Simulation summary

| formula | symmetry | case | expt. | method | remark | result |
|---|---|---|---|---|---|---|
| LaF2I | R-3m | - | - | DD-r2SCANH | - | theoretical band-gap energy 5.8 eV |
| A-type Y2O3 | - | - | - | DFT-PBEsol | - | directional harmonic mean hole mass ⟨1/m_h*⟩⁻¹ 0.875 mₑ |
| Na2GaH5 | P4/mmm | - | - | DFT-PBEsol | - | lowest zone-centre optic mode frequency (negative when imaginary) -315.0 cm⁻¹ |
| Rb2ScAlF4Cl4 | I4/mmm | - | - | SG4 | - | atomic volume 21 Å³ per atom |
| rock-salt GaTe | - | - | GaTe (layered, C2/m): band gap = 1.8 eV (0 K) | WC | - | theoretical band-gap energy 0.0 eV |
| α-cristobalite SiO2 | P41212 | - | SiO2 (amorphous): electron mass = 0.5 m_e (film, tunnelling effective mass, thermally grown thin oxide, Fowler-Nordheim tunnelling) | DFT-PBEsol | - | conduction-band effective mass 0.54 mₑ |
| Zr5Te4 | I4/m | -1.6% biaxial strain parallel to (001) | - | rSCAN | - | density of states N(E) averaged over approximately E_F ± 0.2 eV 0.555 states/eV per atom |
| WSn2S4Se2 | P3m1 | - | - | HSE06+D3(BJ) | doubtful: it includes the strain energy of another functional's geometry | E_form -0.3 eV atom⁻¹ |
| YPd5Al4 | P4/mmm | uniaxially strained by -1.5% along [100] | - | DFT-PBEsol | - | atomic volume 15 Å³ per atom |
| CuInSn | F-43m | - | - | DFT-r2SCAN | - | bulk modulus B 73 GPa |
| PtCu | C2 | -3.6% biaxial strain in the (100) plane | - | DFT-r2SCAN | - | strain energy E_s 47.50 meV per atom; mean in-plane stress (negative in compression) -16.58 GPa |
| Co3Ga2In2 | R-3m | - | - | DFT-r2SCAN | - | atomic volume 15 Å³ per atom |